{"compound": "scotlandite (PbSO3)", "method": "r2SCAN", "formation enthalpy [eV per atom]": -1.40, "measured": "PbSO3 (phase not stated): formation enthalpy = -669.9 kJ/mol, or -1.389 eV/atom (298 K)"}